Computed values

| Formula | System | Theory | Remark | Result |
|---|---|---|---|---|
| *SiCl$_{2}$ → *SiCl + *Cl on t-MoSi$_{2}$(112) (tetragonal phase, Si-terminated) | - | r²SCAN+rVV10//rev-vdW-DF2 | not checked against measurements; the surface itself rearranges | surface reaction energy ΔE, each adsorbate in its own cell -0.31 eV |
| 2L MoS$_{2}$ (R-type, AbA BcB → AbA CaC sliding) | in-plane lattice strained +2% along both axes, site letters run upward, cations lowercase and anions uppercase | optB86b-vdW | not checked against measurements; sensitive to the choice of valence shells | interlayer E$_{bind}$ 24.80 meV/Å²; E$_{barrier}$ for interlayer sliding 16.75 meV per unit cell; area-normalized sliding barrier 1.860 meV/Å²; theoretical shear strength for interlayer slip 507 MPa |